Task: estimate the r2SCAN ΔSCF on r2SCAN+rVV10 geometries result for a C atom (in C4F5; bonded to F and 2 C, and to N of the surface) of reacted octafluorocyclobutane (split into C4F5 (on N and Si) and 3 × F (on Si)) on beta-Si$_{3}$N$_{4}$ (0001) (clean surface) (adsorbed at an areal density of 0.67/nm²) (remark: its lab check passed, but had no case like this; the surface is metastable, as it has a lower form; other products may be lower).
Answer: C 1s binding energy (referenced to the vacuum level of the adsorbate-free surface, calibrated to one measured line) 294.97 eV

Q: What does HSE06 ΔSCF on r2SCAN+rVV10 geometries give for a C atom (in C6H17HfN3; bonded to 3 H and N; one of 5 alike) of the adsorbed product of the step O-Hf(NMe2)3* + O → O-Hf(NMe2)2(NMeCH2)* + OH (earlier: Hf(NMe2)4 binds at O-H and loses NMe2 as HNMe2) on hydroxylated m-HfO$_{2}$($\bar{1}$11) slab with 2.3 singly coordinated and 2.3 bridge-bonded OH groups per nm² of surface (adsorbed at an areal density of 0.76/nm²) (remark: its lab check passed, but had no case like this; the product may have lower forms)?
A: The C 1s binding energy (referenced to the vacuum level of the adsorbate-free surface, calibrated to one measured line) is 290.69 eV.

Q: What does r2SCAN ΔSCF on r2SCAN+rVV10 geometries give for a C atom (in C6H18HfN3; bonded to 3 H and N; C-N 1.47 Å; one of 5 alike) of reacted HfCp(NMe2)3 (split into C6H18HfN3 (on Si and Ti) and C5H5 (on Ti)) on bare (001) surface of C54-TiSi$_{2}$ (adsorbed at an areal density of 0.64/nm²) (remark: its lab check passed, but had no case like this; the thin slab distorts; the surface is metastable, as it has a lower form; other products may be lower)?
A: The BE(C 1s) relative to the Fermi edge with single-line experimental calibration is 285.57 eV.

Task: estimate the r2SCAN ΔSCF on r2SCAN+rVV10 geometries result for a C atom (in C2F3O2; bonded to 2 O and C) of reacted CF3COOH (split into C2F3O2 (on Zr) and H (on O)) on bare monoclinic ZrO2(-111) (coverage 0.75 per nm²) (remark: its lab check passed, but had no case like this; other products may be lower; less sure, as electrons probably drifted into a level that the hole pulls down).
Answer: C 1s binding energy (referenced to the vacuum level of the adsorbate-free surface, calibrated to one measured line) 294.06 eV